First-principles data

Compound	Space group	System	Theory	Remark	Computed band-gap energy [eV]	measured
In2Cu2Hf2SeS5	Pm	-	HSE	-	1.2	-
(0 1 0) Al2InAs3 surface	Cc, No. 9	12.3 Å thick	LDA	-	1.1	-
Co3Ru5	P3m1, No. 156	-	HSE	-	0.0	-
Pd2LiAu4	Immm, No. 71	-	HSE	-	0.0	-
Zn5Ir2La5	-	film with its surfaces parallel to the (100) planes, roughly 12 angstroms thick, using the ordered phase's crystallographic axes, outermost lanthanum atoms replaced by scandium	HSE	-	0.0	-
SrNi4Sn2	-	(101) film, about 8 Å thick	rev-vdW-DF2	-	0.0	-
(1 0 0) AgBaSF surface	P4/nmm, No. 129	4.2 Å thick	GGA-PBEsol	-	1.3	-
(1 1 0) AuPtCa2 surface	P4/mmm, No. 123	12.4 Å thick	HSE03	-	0.0	-
NaCoF3	Cmcm	(110) surface, 8.5 Å film	HSE	doubtful: two programs disagree under PBEsol	4.6	-
(1 0 0) Ir2SrAs2 surface	I4/mmm, No. 139	4.0 Å thick	HSE	-	0.0	-
(1 0 0) Np surface	P4/nmm, No. 129	4.6 Å thick	r²SCAN	-	0.0	bulk Np (β, P4/nmm): band gap = 0 eV (metallic, no gap)
V2Mg3O8	R-3m, No. 166	-	r²SCAN	-	3.7	V2Mg3O8 (Cmce): optical gap = 3.85 eV (fundamental absorption boundary, optical absorption)